Calculated properties

According to r2SCAN meta-GGA, a neutral chlorine monovacancy in laurionite-type BaHOCl (32-atom cell) has an average nearest-neighbor outward relaxation at the defect site of -0.090 Å and a largest host-atom relaxation distance of 0.093 Å.
According to GW (G0W0 from PBEsol), a two-dimensional crystal of LiO<sub>2</sub>Cl in P4<sub>2</sub>/ncm, No. 138 (2 layers) (remark: doubtful) has a computed direct gap E<sub>g</sub>,dir of 6.562 eV.
At the PBEsol+U level, bromine replacing oxygen (site 4 of 4) in TiVO<sub>4</sub> in P2<sub>1</sub>/m, No. 11 (1 in 16) shows a total magnetization of the cell of 5 μ_B and a maximum atom-resolved spin moment of 1.725 μ_B.
According to BLYP, Sm-type Li(0001) surface (7.4 Å film) has a DOS within ~0.2 eV of E<sub>F</sub> of 0.539 states/eV per atom.